formula; symmetry; case; theory; result
α-Al2O3; R-3c; Ga on Al's site next to Ga on Al's site, charge +1, spin 1/2, about C1 symmetry; HSE06; "combined contribution of all aluminum atoms to the net spin magnetisation -0.02 electrons; combined contribution of all gallium atoms to the net spin magnetisation 0.00 electrons; combined contribution of all oxygen atoms to the net spin magnetisation 1.02 electrons"
wurtzite aluminum nitride; -; Ca dopant on an Al site neighboring a B dopant on an Al site, charge state 0, total spin 1/2, point group approx. Cs; PBEsol on HSE06 geometries; "combined contribution of all aluminum atoms to the net spin magnetisation 0.02 electrons; combined contribution of all boron atoms to the net spin magnetisation 0.00 electrons; combined contribution of all calcium atoms to the net spin magnetisation 0.00 electrons; combined contribution of all nitrogen atoms to the net spin magnetisation 0.98 electrons"